| compound | case | method | remark | infrared intensity (per cell, summed over both in-plane directions) [km/mol] |
|---|---|---|---|---|
| bare Si(100), with buckled dimers (p(2×2)) | band of the umbrella of CH3 bonded to Si (3 modes per cell) at the reacting site after the step SiMe3Cl → SiMe3* + Cl*, 1.2 nm² cell | PBEsol | not checked against measurements; the product may have lower forms; rough, from few k-points | 78 |